Calculated properties

bilayer with ZrS2 below and SnSSe above, AbC AcB stacking, SnSSe layered S-Sn-Se from the bottom, stacking listed bottom to top, anions in uppercase, layers strained to a common in-plane lattice constant / optB86b-vdW (remark: not checked against measurements; sensitive to the choice of valence shells) / interlayer separation measured between the facing planes of atoms: 2.937 Å
thermal (non-plasma) ALD of NiSi on Ni/Si-terminated NiSi(010), b < a < c, using NiCl2(tmeda) and then SiH3CH3, doses: 10 Pa for 2 s then 100 Pa for 10 s, with 5 s purges, tmeda: tetramethylethylenediamine / a mean-field microkinetic model on rev-vdW-DF2 (worse than guessing on published processes) (remark: this model missed its lab check; growth from the precursor alone may be false; the model has no sink for the precursor's carbon, so any that stays limits growth; some by-products' volatility is assumed; saturation is unsure, as dense layers rebuild the surface; self-limited growth, off the film's composition, with solid C favoured; the amount may depend on the film's assumed reach) / net growth per cycle (GPC) of Ni at 300 °C: 24 atoms/nm² / net growth per cycle (GPC) of Si at 300 °C: 48 atoms/nm² / net growth per cycle (GPC) of Ni at 400 °C: 27 atoms/nm² / net growth per cycle (GPC) of Si at 400 °C: 53 atoms/nm²
lattice diffusion of Al in Ru / r2SCAN meta-GGA (remark: this method missed its lab check) / Q (formation + migration): 4.75 eV
Cr at the Σ17 (530)[001] symmetric tilt grain boundary in bcc Mo, substituting for Mo 0.5 Å from the boundary plane, one solute atom per 0.87 nm² / r2SCAN meta-GGA (remark: this method missed its lab check) / solute segregation energy, referenced to a substitutional site in bulk Mo (negative values favour segregation): -0.41 eV
hydroxylated SnO2(110) surface of rutile carrying 4.7 terminal plus 4.7 bridging OH per nm², C atom (in C2H6GaO; bonded to 2 H, C and Ga) of the adsorbed product of the step O-GaEt2* + H2O → O-GaEt(OH)* + C2H6 (earlier: GaEt3 binds at O-H and loses Et as C2H6), θ = 0.78 nm⁻² / r2SCAN on r2SCAN+rVV10 geometries (remark: the product may have lower forms) / net Bader charge of the carbon atom in the ground state: -0.34 e / Bader charge on core-ionised C, counting the hole's positive charge: -1.18 e / adsorbate Bader electron gain in the core-hole state (overstates charge transfer): 0.18
Si nitride Si-N bond cleavage by HF2⁻ (SiF3-N(SiH3)2 cluster, aqueous phase), extra explicit waters: 2, etchant: 1 M, mechanism: associative / ωB97M-V/SMD//B3LYP-D4 (remark: this method missed its lab check) / ΔG(INT3, adduct) vs. separated reactants at 25 °C: -70.7 kJ/mol / Gibbs free energy of the fourth transition state (Si-N bond cleavage) relative to the separated reactants at 25 °C: -57.0 kJ/mol / ΔG of the product complex vs. separated reactants (25 °C): -77.2 kJ/mol
Li interstitial in a-Ru50Ti50, optimized from starting points in the largest free-volume pockets, avg. over sites / r2SCAN meta-GGA (remark: not checked against measurements; a learned potential made the glass; some hops don't start from their lowest state) / saddle-point energy of the lowest-barrier hop relative to bulk Li: 1.40 eV
zincblende gallium phosphide (F-43m, no. 216), Pd_Ga defect, lowest-energy configuration for each charge state / DD-r2SCAN (remark: the spin is unsure; not checked against measurements) / triply degenerate eigenvalue of the elastic dipole tensor (q = 0, > 0 for dilatation of the crystal): -0.3 eV
the reaction Sc(MeCp)3(g) + Si2Cl6(g) → ScSi(s) + 1/2 MeCpH(g) + 5/2 cyclo[C(CH2)CHCHCHCH](g) + SiCl4(g) + 2 HCl(g), MeCpH: 1-methylcyclopentadiene / rev-vdW-DF2 (remark: this method missed its lab check, putting depositions too far uphill) / electronic reaction energy ΔEr: 6.29 eV / free energy change of the reaction at 200 °C, 1 bar of each gas: 3.08 eV / free energy change of the reaction at 300 °C, 1 bar of each gas: 2.51 eV / free energy change of the reaction at 400 °C, 1 bar of each gas: 1.93 eV
4H-SiC (P63mc), Mg on Si's site next to interstitial C, 4H polytype, charge -2, on the Si site with 4 C at 1.88 to 1.89 Å and the C site with 4 Si at 1.88 to 1.90 Å, atom: C with 1 C at 1.34 Å, 2 Si at 1.77 to 1.85 Å and 1 Mg at 2.17 Å, part of the defect / r2SCAN ΔSCF (remark: such values missed their lab check) / C 1s core-level binding energy shift relative to the average over C sites in the perfect crystal: -1.31 eV / initial-state contribution to the C 1s core-level shift relative to the average over C sites in the perfect crystal: -1.13 eV / final-state contribution to the C 1s core-level shift relative to the average over C sites in the perfect crystal: -0.18 eV
pristine β-Si3N4(0001), Cl atom (bonded to Si, and to Si of the surface; Cl-Si 2.18 Å, Cl-surface Si 2.19 Å; one of 2 alike) of intact adsorbed Si2Cl6, θ = 0.67 nm⁻² / r2SCAN ΔSCF on r2SCAN+rVV10 geometries (remark: its lab check passed, but had no case like this; the surface is metastable, as it has a lower form; partly dissociated, with a bond stretched by over 18%; at best metastable, as a reacted form is lower) / BE(Cl 2p3/2) relative to E_vac of the surface prior to adsorption (single-line experimental calibration): 205.97 eV
amorphous Ga-Zn oxide (Ga:Zn = 1:1), O atom (bonded to 3 Zn; 3.30 Å from the defect) at an O vacancy holding two H (charge +2; as one H on metal and a hydroxyl; the missing O was bonded to 1 Ga and 2 Zn; nearest metals Ga at 1.7 Å, Zn at 2.1 Å, Zn at 2.1 Å, Zn at 2.9 Å and Zn at 3.8 Å) / r2SCAN meta-GGA (remark: not checked against measurements; a learned potential made the glass; without the cell's charged background, about 0.2 eV higher per unit of positive charge; with the core hole its sign may differ) / initial-state chemical shift of the O 1s binding energy from its mean in the defect-free film: -0.49 eV / defect-induced initial-state shift in the O 1s binding energy of the same atom: 0.07 eV
shorted MIM capacitor with a wurtzite GaN(0001) layer and SrMoO3(001) electrodes (MoO2 termination), 8-cation-plane slab, perovskite SrMoO3 (cubic phase) strained in plane to fit the ferroelectric, abrupt interfaces, no domain walls / PBEsol on r2SCAN+rVV10 geometries (remark: not checked against measurements; a band edge is near the Fermi level in r2SCAN+rVV10, so carriers may spill into the film) / out-of-plane electric field in the film (negative when opposite to the polarization): -6.0 MV/cm
C-doped tetragonal (P42/nmc) Hf0.5Zr0.5O2 with C on 3.12% of anion sites and charge-compensating O vacancies on 3.12% of O sites, relaxed lattice parameters and positions (zero stress), one Hf16Zr16C2O60 SQS, no configurational averaging / HSE06 on r2SCAN+rVV10 geometries (remark: not checked against measurements) / calculated bandgap (counting any defect levels): 3.95 eV
atomic Ni adsorbed on Ni-terminated δ-Ni2Si(100) (axes b < a < c) precovered with 8.6 SiCl per nm², 1.05 nm² cell / rev-vdW-DF2 (remark: this method missed its lab check on clean surfaces; the layer rearranges into a lower form than its reference) / formation energy relative to Ni(s): -0.41 eV / ΔE_ads relative to the clean surface (positive = weaker adsorption): -0.47 eV
argutite (germanium dioxide), Hg_Ge defect, charge -1, spin 1/2, about D2h symmetry, nucleus: Ge with 6 O at 1.83 to 1.94 Å, 2.93 Å from the atom with the most spin, mean of 2 alike / r2SCAN on HSE06 geometries (remark: the isotropic part lacks core polarization) / isotropic component of the germanium-73 hyperfine tensor: 8.53 MHz / ⁷³Ge dipolar hyperfine constant T (A∥ = a_iso + 2T): -0.18 MHz
amorphous InGaZnO4, O atom (bonded to 1 In, 1 Ga and 2 Zn; 2.47 Å from the defect) at an O vacancy holding one H (charge -1; as H on metal; the missing O was bonded to 1 Ga and 3 Zn; nearest metals Zn at 1.6 Å, Zn at 1.8 Å, Ga at 1.9 Å, Zn at 2.0 Å and In at 3.4 Å) / HSE06 on r2SCAN geometries (remark: such values missed their lab check; a learned potential made the glass; metals trap two of the electrons, and in HSE06 such forms are almost never as stable as charge +1) / ¹⁷O quadrupole coupling constant (C_Q): -2.36 MHz
bare (111)-oriented Ir, band of the C-H stretch of CH bonded to two C and Ir (the higher in wavenumber of 2 such; 4 modes per cell) at the reacting site after the step RuCp2 → Ru(C5H5)* + C5H5*, slab model with a cell area of 1.0 nm² / rev-vdW-DF2 (remark: the product may have lower forms) / ⟨d⟩ of the stretching bonds: 1.092 Å
HZO (HfZrO4) (Pc, no. 7), Ti_Hf–Sc_Hf center, polar orthorhombic phase, Hf and Zr in alternate (001) planes, charge 0, spin 1/2, about C1 symmetry, nucleus: Zr with 7 O at 2.02 to 2.29 Å, 2.28 Å from the atom with the most spin / DD-PBE0 on HSE06 geometries (remark: not checked against measurements; a lower, rearranged state exists) / ⁹¹Zr quadrupole coupling constant CQ: -36.0 MHz
gaseous Rh(PF3), name: (trifluorophosphine)rhodium / G0W0@ωB97X-D3(BJ)//ωB97X-D3(BJ) (remark: not checked against measurements) / electron binding energy of occupied level 1, numbered downward from the highest with degenerate levels taken together: 7.8 eV / electron binding energy of occupied level 2, numbered downward from the highest with degenerate levels taken together: 8.4 eV / electron binding energy of occupied level 3, numbered downward from the highest with degenerate levels taken together: 9.0 eV / electron binding energy of occupied level 4, numbered downward from the highest with degenerate levels taken together: 9.3 eV / electron binding energy of occupied level 5, numbered downward from the highest with degenerate levels taken together: 9.8 eV / electron binding energy of occupied level 6, numbered downward from the highest with degenerate levels taken together: 10.1 eV
a shorted capacitor of tetragonal (P42/nmc) ZrO2 (100) between RuAl(110) electrodes, 8 cation planes thick, clamped to the polar phase's lattice, pseudocubic indices, fourfold axis in the plane along the polar phase's long axis, CsCl-type RuAl strained to fit the film, abrupt single-domain model, at the narrower of its two interfaces / r2SCAN+rVV10 (remark: not checked against measurements) / number of contacts from film Zr to electrode Ru, normalized by interface area: 15.0 per nm² / smallest interatomic separation between film-side Zr and electrode-side Ru: 2.77 Å / avg. contact length, film Zr to electrode Ru: 3.18 Å / number of contacts from film Zr to electrode Al, normalized by interface area: 12.5 per nm² / smallest interatomic separation between film-side Zr and electrode-side Al: 2.94 Å / avg. contact length, film Zr to electrode Al: 3.16 Å
bilayer of PtSSe (Se-Pt-S from the bottom) on PtSSe (S-Pt-Se from the bottom) in AbC AcB stacking, site order: bottom to top, uppercase = anion / rev-vdW-DF2 with spin-orbit coupling (remark: not checked against measurements) / difference in mean electrostatic potential at the atomic sites (upper layer minus lower): 77.6 mV
pyridine adsorbed on a free monolayer of MoSe2, molecular adsorption, coverage 0.66 nm⁻² / r2SCAN+rVV10 / surface deformation energy: 0.00 eV / ΔE_def of the adsorbate: 0.00 eV / interaction energy between the deformed adsorbate and the deformed surface: -0.47 eV / change in nonlocal dispersion energy on adsorption: -0.32 eV
Si(100)-(2×1), with one NH2 and one H on each dimer, and every NH2 on the same side of the row, etch step (*Si)2(*SiH)Si(NH2) + H2O(g) → (*Si)2Si(NH2)(OH) + *SiH2 (H2O breaking the Si-Si dimer bond), 1.18 nm² cell / r2SCAN+rVV10 (remark: not checked against measurements) / E_ads of the reactant (negative if bound): -0.55 eV / E(product) − E(separated reactants): -1.05 eV
N on O's site near the interface of amorphous Al2O3 on amorphous InGaZnO4, 6.6 Å into the amorphous InGaZnO4 from interface 2 / HSE06 hybrid DFT (remark: one site in one model; one charge is only metastable; the glass itself may hold the carrier; includes a wider rearrangement of the stack; an unsure charge correction; this method missed its lab check) / E(+4/+3) − EV, with EV of amorphous InGaZnO4: 2.74 eV
fivefold site of FeF3(01-12), reaction Fe* + 3 F* + 2 SiCl4(g) → Fe vacancy + FeFCl2(g) + 2 SiFCl3(g) at a top Fe atom (originally bonded to 5 F), in-plane supercell area: 1.33 nm2 / RPBE//r2SCAN+rVV10 (remark: r2SCAN+rVV10 missed its lab check on which materials etch) / total reaction energy per atom removed: 0.97 eV
otherwise hydrogen-covered germanium (001)-(2×1) surface, reaction SnCl4(g) → SnCl3* + Cl* (dissociative adsorption) at the two atoms of one dimer (bare Ge and bare Ge), 2.56 nm² simulation cell / rev-vdW-DF2//r2SCAN+rVV10 (remark: not checked against measurements) / energy of the product relative to the separated reactants: -2.33 eV
tungsten (110) surface with a half-monolayer (2×1) oxygen overlayer in threefold hollow sites, after adsorption of 14.2 chlorine atoms per square nanometer, reaction Cl(g) → Cl(surface), in-plane supercell area: 1.13 nm2 / r2SCAN+rVV10 (remark: this method missed its lab check; a rebuilt layer, which a real surface needn't reach) / mean reaction energy between zero coverage and this coverage: -2.89 eV
reaction Si2H6* → 2 SiH3* on Si-terminated IrSi(011) (axes b < a < c) precovered with 2.5 CH2CHCH2 per nm², periodic surface cell of 1.57 square nanometres / rev-vdW-DF2 (remark: this method missed its lab check on clean surfaces' barriers; it may split as it lands; the path may rise further; only an estimate, as no saddle converged) / activation energy from the adsorbed reactant: 0.24 eV
reaction HfH(cyclo[CCHCHCHCH])Cp(NH)* → HfH(cyclo[CCHCHCHCH])(NH)* + (Cp)* on Hf/N-terminated HfN(100) / RPBE//rev-vdW-DF2 (remark: this method puts whole depositions too far uphill) / ΔEr (each adsorbed species calculated separately): 0.25 eV
amorphous oxide of In and Ga in the atomic ratio 1:2, O atom (bonded to 1 In and 2 Ga; 3.20 Å from the defect) at interstitial H (charge -1; as a hydroxyl; nearest metals Ga at 2.4 Å, In at 2.6 Å, Ga at 2.7 Å, Ga at 2.8 Å and Ga at 3.1 Å) / r2SCAN meta-GGA (remark: such values missed their lab check; a learned potential made the glass; metals trap two of the electrons, and in HSE06 such forms are almost never as stable as charge +1; includes a lasting rearrangement of the glass) / ¹⁷O quadrupole coupling constant (C_Q): 6.39 MHz / asymmetry parameter of the nuclear quadrupole interaction: 0.27
polar o-Hf0.5Zr0.5O2 with 3.12% of the cations replaced by Zn and 1.56% of the O sites left vacant as compensation, uniform switching with polar-spacer interchange, (111) film, ε_biax = +2%, one quasirandom Zr16Hf15ZnO63 cell / DFT (PBEsol) (remark: not checked against measurements) / energy offset of the reversed-polarization state from the starting state, without dopant migration: 10.8 meV per formula unit / half the switched polarization along c: 45.3 μC/cm2